First-principles data

## MgO, substitutional Hg on the Mg site, charge -1, spin 1/2, about Oh symmetry, nucleus: Mg with 6 O at 2.10 to 2.13 Å, 2.97 Å from the atom with the most spin, mean of 12 alike
PBEsol on HSE06 geometries results
remark: the isotropic part lacks core polarization
isotropic HFCC of magnesium-25: -2.21 MHz
²⁵Mg axial hyperfine parameter b (A∥ = a + 2b): -0.10 MHz